r²SCAN gives Lu6TaO12 (R-3) (-3% biaxial strain parallel to (0001)) (remark: doubtful) a strain energy E_s of 28.31 meV atom⁻¹.

Measurements on Bi2GeO5 (orthorhombic, Cmc21) find an optical gap of 3.35 eV (powder, nanostructure, from absorption edge near 370 nm, nanosheet microflowers, UV-vis diffuse reflectance). vdW-DF2 gives Bi2GeO5 (Cmc21) (-1% biaxial strain parallel to (100)) a theoretical minimum direct band gap of 2.756 eV.

WC predicts that ordered In0.5Al0.25Ga0.25P0.5As0.5 (P1) (remark: doubtful: it includes the strain energy of another functional's geometry) has an E − E(P2 ordering) of 5.204 meV atom⁻¹.

LDA predicts that LaSc3As4Se4 (Pm) (remark: doubtful: it includes the strain energy of another functional's geometry) has an E_form of -1.33 eV per atom.